crystal, symmetry, functional, result
Ni2PdPtGe2, P4mm, r2SCAN meta-GGA, "electrons per atom (filled shells, Ni 3d) 8.9; band centre from the Fermi level (filled shells, Ni 3d) -2.35 eV; electrons per atom (filled shells, Pd 4d) 9.3; band centre from the Fermi level (filled shells, Pd 4d) -3.79 eV; electrons per atom (filled shells, Pt 5d) 9.0; band centre from the Fermi level (filled shells, Pt 5d) -3.97 eV"
LaPt₅, P6/mmm, r2SCAN meta-GGA, "electrons per atom (filled shells, La 5d) 2.0; band centre from the Fermi level (filled shells, La 5d) -3.40 eV; electrons per atom (filled shells, La 4f) 0.2; band centre from the Fermi level (filled shells, La 4f) -2.18 eV; electrons per atom (filled shells, Pt 5d) 8.9; band centre from the Fermi level (filled shells, Pt 5d) -3.35 eV"
BaAgAuF6, C2, r2SCAN meta-GGA, "electrons per atom (filled shells, Ag 4d) 9.8; band centre from the valence band top (filled shells, Ag 4d) -2.08 eV; electrons per atom (filled shells, Ba 5p) 6.0; band centre from the valence band top (filled shells, Ba 5p) -11.05 eV; electrons per atom (filled shells, Au 5d) 8.7; band centre from the valence band top (filled shells, Au 5d) -5.15 eV"
GaRh₂Ti, I4/mmm, r2SCAN meta-GGA, "electrons per atom (filled shells, Ga 4p) 2.4; band centre from the Fermi level (filled shells, Ga 4p) -3.92 eV"
C₄H₈N₁₀O₄, P2₁/c, r2SCAN+rVV10, "electrons per atom (filled shells, C 2p) 1.7; band centre from the valence band top (filled shells, C 2p) -6.14 eV; electrons per atom (filled shells, H 1s) 0.4; band centre from the valence band top (filled shells, H 1s) -8.15 eV; electrons per atom (filled shells, O 2p) 4.7; band centre from the valence band top (filled shells, O 2p) -3.08 eV"
AsRuV, Pnma, r2SCAN meta-GGA, "electrons per atom (filled shells, V 3d) 3.9; band centre from the Fermi level (filled shells, V 3d) -1.60 eV; electrons per atom (filled shells, Ru 4d) 7.3; band centre from the Fermi level (filled shells, Ru 4d) -2.77 eV; electrons per atom (filled shells, As 4s) 1.5; band centre from the Fermi level (filled shells, As 4s) -12.55 eV"
HfO₈S₂, Pnma, r2SCAN meta-GGA, "electrons per atom (filled shells, Hf 5d) 1.7; band centre from the valence band top (filled shells, Hf 5d) -5.27 eV; electrons per atom (filled shells, S 3p) 1.2; band centre from the valence band top (filled shells, S 3p) -6.50 eV; electrons per atom (filled shells, O 2p) 4.9; band centre from the valence band top (filled shells, O 2p) -3.16 eV"
AuLa₂Pd₂, P4/mbm, r2SCAN meta-GGA, "electrons per atom (filled shells, Au 5d) 9.7; band centre from the Fermi level (filled shells, Au 5d) -4.36 eV"
ordered GeBr₀.₅Cl₁.₅, C2/m, r2SCAN+rVV10, "electrons per atom (filled shells, Ge 4s) 1.9; band centre from the valence band top (filled shells, Ge 4s) -5.67 eV; electrons per atom (filled shells, Ge 4p) 1.6; electrons per atom (filled shells, Br 4p) 5.2; band centre from the valence band top (filled shells, Br 4p) -2.08 eV; electrons per atom (filled shells, Cl 3p) 5.3"
C₁₈H₂₀N₈NiO₂, P1̄, r2SCAN+rVV10, "electrons per atom (filled shells, N 2p) 3.5; band centre from the valence band top (filled shells, N 2p) -4.40 eV; electrons per atom (filled shells, H 1s) 0.6; band centre from the valence band top (filled shells, H 1s) -6.50 eV"
C₆H₈KNO₄, C2/c, r2SCAN+rVV10, "electrons per atom (filled shells, K 3p) 6.0; band centre from the valence band top (filled shells, K 3p) -11.67 eV; electrons per atom (filled shells, C 2p) 2.8; band centre from the valence band top (filled shells, C 2p) -4.83 eV; electrons per atom (filled shells, O 2p) 4.5; band centre from the valence band top (filled shells, O 2p) -3.46 eV"
C₁₅H₁₀BrFO₃S, P1̄, r2SCAN+rVV10, "electrons per atom (filled shells, C 2p) 2.7; band centre from the valence band top (filled shells, C 2p) -4.93 eV; electrons per atom (filled shells, H 1s) 0.7; band centre from the valence band top (filled shells, H 1s) -5.75 eV; electrons per atom (filled shells, O 2p) 4.6; band centre from the valence band top (filled shells, O 2p) -4.12 eV"
ordered HgSe₀.₅S₀.₅, P4̄m2, r2SCAN+rVV10, "electrons per atom (filled shells, Hg 5d) 10; band centre from the Fermi level (filled shells, Hg 5d) -6.62 eV; electrons per atom (filled shells, Se 4p) 5.0; band centre from the Fermi level (filled shells, Se 4p) -2.54 eV; electrons per atom (filled shells, S 3p) 5.0; band centre from the Fermi level (filled shells, S 3p) -2.92 eV"
Hf6RhBi2, P-62m, r2SCAN meta-GGA, "electrons per atom (filled shells, Hf 5d) 3.1; band centre from the Fermi level (filled shells, Hf 5d) -1.96 eV; electrons per atom (filled shells, Rh 4d) 8.2; band centre from the Fermi level (filled shells, Rh 4d) -3.45 eV; electrons per atom (filled shells, Bi 6s) 1.5; band centre from the Fermi level (filled shells, Bi 6s) -12.09 eV"
CuGa₂Ir₂ZnZr₃, Amm2, r2SCAN meta-GGA, "electrons per atom (filled shells, Zn 3d) 9.9; band centre from the Fermi level (filled shells, Zn 3d) -7.23 eV; electrons per atom (filled shells, Ga 4s) 1.2; band centre from the Fermi level (filled shells, Ga 4s) -6.90 eV; electrons per atom (filled shells, Ga 4p) 2.5; band centre from the Fermi level (filled shells, Ga 4p) -3.10 eV"
C14H17ClN2OS2, P-1, r2SCAN+rVV10, "electrons per atom (filled shells, C 2p) 2.8; band centre from the valence band top (filled shells, C 2p) -5.27 eV; electrons per atom (filled shells, H 1s) 0.7; band centre from the valence band top (filled shells, H 1s) -5.74 eV; electrons per atom (filled shells, O 2p) 4.6; band centre from the valence band top (filled shells, O 2p) -3.43 eV"
CeK₃O₉Ta₂, P3̄m1, r2SCAN meta-GGA, "electrons per atom (filled shells, K 3p) 6.0; band centre from the Fermi level (filled shells, K 3p) -11.41 eV; electrons per atom (filled shells, Ce 5d) 1.5; band centre from the Fermi level (filled shells, Ce 5d) -2.64 eV; electrons per atom (filled shells, Ce 4f) 0.9; band centre from the Fermi level (filled shells, Ce 4f) -1.36 eV"
As₂NbNi₉, P4/mmm, r2SCAN meta-GGA, "electrons per atom (filled shells, Nb 4d) 4.3; band centre from the Fermi level (filled shells, Nb 4d) -3.84 eV; electrons per atom (filled shells, Ni 3d) 8.8; band centre from the Fermi level (filled shells, Ni 3d) -2.29 eV; electrons per atom (filled shells, As 4s) 1.7; band centre from the Fermi level (filled shells, As 4s) -12.72 eV"
Ag2Te3Se4, C2/c, r2SCAN+rVV10, "electrons per atom (filled shells, Ag 4d) 9.8; band centre from the Fermi level (filled shells, Ag 4d) -4.05 eV; electrons per atom (filled shells, Te 5s) 1.9; band centre from the Fermi level (filled shells, Te 5s) -11.30 eV; electrons per atom (filled shells, Te 5p) 3.8; band centre from the Fermi level (filled shells, Te 5p) -3.23 eV"
Cr₂FeO₂₄P₆V₃, P1, r2SCAN+U, "electrons per atom (filled shells, Fe 3d) 5.6; band centre from the valence band top (filled shells, Fe 3d) -7.18 eV; electrons per atom (filled shells, Cr 3d) 4.0; band centre from the valence band top (filled shells, Cr 3d) -4.13 eV; electrons per atom (filled shells, V 3d) 3.1; band centre from the valence band top (filled shells, V 3d) -2.47 eV"
Cr₄ScTa, F4̄3m, r2SCAN meta-GGA, "electrons per atom (filled shells, Sc 3d) 1.9; band centre from the Fermi level (filled shells, Sc 3d) -1.57 eV; electrons per atom (filled shells, Ta 5d) 4.0; band centre from the Fermi level (filled shells, Ta 5d) -1.75 eV; electrons per atom (filled shells, Cr 3d) 5.2; band centre from the Fermi level (filled shells, Cr 3d) -1.67 eV"
In₃N₃Ti₄Zr₂, C2/c, r2SCAN meta-GGA, "electrons per atom (filled shells, In 5p) 2.3; band centre from the Fermi level (filled shells, In 5p) -3.21 eV; electrons per atom (filled shells, N 2p) 4.1; band centre from the Fermi level (filled shells, N 2p) -5.58 eV"
CrRuTaV, P4mm, r2SCAN meta-GGA, "electrons per atom (filled shells, Ta 5d) 3.9; band centre from the Fermi level (filled shells, Ta 5d) -3.00 eV; electrons per atom (filled shells, V 3d) 3.8; band centre from the Fermi level (filled shells, V 3d) -2.26 eV; electrons per atom (filled shells, Cr 3d) 5.3; band centre from the Fermi level (filled shells, Cr 3d) -1.80 eV"
C20H8F12N2O8Ru2, P-1, r2SCAN+rVV10, "electrons per atom (filled shells, N 2p) 3.3; band centre from the valence band top (filled shells, N 2p) -5.44 eV; electrons per atom (filled shells, H 1s) 0.7; band centre from the valence band top (filled shells, H 1s) -6.76 eV; electrons per atom (filled shells, Ru 4d) 6.5; band centre from the valence band top (filled shells, Ru 4d) -2.43 eV"